## CsKClI (space group P4/mmm)
HSE03 results
remark: doubtful: it includes the strain energy of another functional's geometry
energy of mixing from K2ClI and Cs2ClI in the P4/mmm structure: 42.37 meV/atom